Computed values

A vacancy of O next to a vacancy of Zn in InGaZnO4 (space group P2/m) (Ga and Zn ordered in rows, charge +1, spin 1/2, on the O site with 2 Ga and 2 Zn at a mean 1.99 Å, about C1 symmetry, nucleus: In with 6 O at 2.12 to 2.23 Å, 2.22 Å from the atom with the most spin) was studied in DD-PBE0 on HSE06 geometries (remark: the isotropic part lacks core polarization), where its A_iso(¹¹⁵In) equals -202 MHz and its b(¹¹⁵In) (A∥ = a + 2b) equals 2.80 MHz.